| formula | space group | case | method | transverse speed of sound in a polycrystal [km/s] | elastic Debye temperature [K] |
|---|---|---|---|---|---|
| Ta3MoN2 | P-3m1 | P-3m1 configuration, 25% heteroatomic pairs | PET-OMAD-S (machine-learned potential) | 2.565 | 366.4 |